DFT results

Task: estimate the r2SCAN result for the (110) facet of AlCuMg2Se4 [I-42m, No. 121] (terminated by CuAlSe2 over Mg2Se2 and, on the other side, terminated by Mg2Se2 over CuAlSe2).
Answer: mean surface energy 0.51 J/m² and mean tensile surface stress averaged over directions 0.3 N/m

Q: What does r2SCAN give for the (103) facet of Ni2O5P [I41/amd, No. 141] (terminated by O over P and, on the other side, terminated by O over O, Ni and O)?
A: The mean surface energy is 1.33 J/m² and the mean tensile surface stress averaged over directions is 1.2 N/m.

Task: estimate the r2SCAN result for the (100) facet of Al8ErMn4 [I4/mmm, No. 139] (terminated by Al over Al and 4 Mn and, on the other side, terminated by ErAl4 over Al).
Answer: mean surface energy 1.58 J/m² and mean tensile surface stress averaged over directions 0.3 N/m

Task: estimate the r2SCAN result for the (001) facet of IrO12Sr4Ti3 [P4/m, No. 83] (terminated by Ti2O4 over Sr2O2 and, on the other side, terminated by Sr2O2 over TiIrO4).
Answer: mean surface energy 1.24 J/m² and mean tensile surface stress averaged over directions 1.0 N/m

Task: estimate the r2SCAN result for the (101) surface of Tm3Fe4Ge4 [Immm] (ending in Tm over Tm and Ge and, on the other side, ending in Tm over Ge).
Answer: mean surface energy 1.79 J/m² and mean tensile surface stress averaged over directions 1.4 N/m

Task: estimate the r2SCAN result for the (001) surface of Fe2Al3Si3 [P21/c] (ending in 2 Si over Si and, on the other side, ending in 2 Al over Fe2Si).
Answer: mean surface energy 1.77 J/m² and mean tensile surface stress averaged over directions 1.6 N/m

Task: estimate the r2SCAN result for the (0001) facet of AsMnNi [P-62m, No. 189] (terminated by Mn3As over Ni3As2 and, on the other side, terminated by Ni3As2 over Mn3As).
Answer: mean surface energy 1.32 J/m² and mean tensile surface stress averaged over directions 1.6 N/m

Task: estimate the r²SCAN+rVV10 result for the (100) surface of Hg3CdTe4 [Pmn21] (ending in HgCdTe2 over Hg2Te2 and, on the other side, ending in Hg2Te2 over HgCdTe2).
Answer: mean surface energy 0.25 J/m² and mean tensile surface stress averaged over directions 0.2 N/m